Computed values

vdW-DF-cx gives BaCuPS₄ [I4̄] (+1.5% equibiaxial strain in (001)) a calculated band gap of 2.4 eV.

TM predicts that Sr₂SiS₄ [Ama2] (remark: doubtful: it includes the strain energy of another functional's geometry) has an energy of formation of -1.7 eV per atom.

r²SCAN predicts that TiFe₂In [P4/mmm] (remark: doubtful) has a volume of 15 Å³ per atom.

PBEsol predicts that YAgCuPb [F4̄3m] has an energy of formation of -0.2 eV per atom.

r²SCAN predicts that Ca₂Ir₂Al [Immm] has a longest distance from Ir to its first shell of neighbours of 2.605 Å.

HSE06 predicts that TaWCo₃Cu [R3m] has a density of states within about 0.2 eV of the Fermi level of 0.577 states/eV per atom, a spin polarisation near the Fermi level of -19.94 % and a largest spin moment on one atom of 2.170 μB.

SCAN gives lead pyrotantalate (Pb₂Ta₂O₇) [C2/m] a hole mass (harmonic mean over directions) of 0.789 m_e.

PBEsol predicts that ordered Ta₀.₂₅Nb₀.₇₅As₀.₅P₀.₅ [Cm] (+0.75% equibiaxial strain in (001)) has a volume of 16 Å³ per atom.

PET-MAD-S 1.6 (machine-learned potential) gives SrCu₂SnSb₂ [P3̄m1] a volume of 25 Å³ per atom.

HSEsol predicts that LiYBr₄ [P2/m] (uniaxial [010] strain of +1%) has a calculated smallest direct gap of 4.257 eV.

HSE06 gives VGaF₃ [Pm3̄m] (-1% equibiaxial strain in (001)) a net moment of 0.0 μB per atom.

HSE06 predicts that Sc₄TiCd₅ [P4/mmm] (-0.5% equibiaxial strain in (110)) has a density of states within about 0.2 eV of the Fermi level of 0.529 states/eV per atom, a spin polarisation near the Fermi level of -4.04 % and a largest spin moment on one atom of 1.173 μB.

r2SCAN+SOC gives Hf₂RuAl₃ [P6₃/mmc] (uniaxial [112̄0] strain of +3.6%) a density of states within about 0.4 eV of the Fermi level of 0.678 states/eV per atom, an energy relative to the unstrained cell of 13.35 meV/atom and a uniaxial stress, positive in tension of 7.105 GPa.

PBEsol gives ScAgHfS₄ [Imma] a calculated band gap of 0.5 eV.

PBEsol gives Mn₅ZnGa₄ [P4/mmm] (+0.8% equibiaxial strain in (001)) a strain normal to the (001) plane of -1.062 %.

PBEsol predicts that Rb₂NiH₄ [I4/mmm] has a mean electron mass of 0.74 electron masses.

evGW@r2SCAN gives α-cristobalite germanium oxide a calculated band gap of 7.6 eV. When GeO2 (rutile, P42/mnm) is measured, the band gap is 4.68 eV.

r²SCAN gives Sn₃Te₄ [C2/m] (at p = 4.5 GPa) a density of states within about 0.2 eV of the Fermi level of 0.321 states/eV per atom.

MACE-MPA-0 (machine-learned potential) predicts that magnesium antimonate (MgSb₂O₆) [P3̄1m] has a bulk modulus of 110 GPa.

PET-OMAD-S (machine-learned potential) predicts that In₅AlP₅Bi [P3m1] (remark: without LO-TO splitting) has a top optical phonon of 427 cm⁻¹.

r2SCAN+D3(BJ) gives ordered InTe₀.₅Se₀.₅ [P3m1] (P3m1 ordering, 17% unlike pairs) a mean electron mass of 0.10 electron masses.

r2SCAN+D3(BJ) gives C5H5FBrN [P21/m] (at 3 GPa) a mean electron mass of 1.51 electron masses.

r2SCAN+D3(BJ) gives ordered Mg₀.₅Cd₀.₅BeTe₂ [P3m1] (remark: doubtful: it includes the strain energy of another functional's geometry) an energy of formation of -0.5 eV per atom.

r²SCAN predicts that B2 nickel monoaluminide [Pm3̄m] has an elastic constant C44 of 135.1 GPa, a Poisson's ratio (Hill average) of 0.302, a longitudinal speed of sound in a polycrystal of 6.988 km/s, a transverse speed of sound in a polycrystal of 3.722 km/s and an elastic Debye temperature of 544.9 K. Experimentally, it has a C44 of 113 GPa (β2 (CsCl type), single crystal, 298 K) and a Poisson's ratio of 0.313 (298 K).